Simulation summary

According to MACE-MPA-0 (machine-learned potential), Sr2HfZrS4O2 (space group C2/m) has an ω_max(Γ) of the simulation cell of 595.2 cm-1.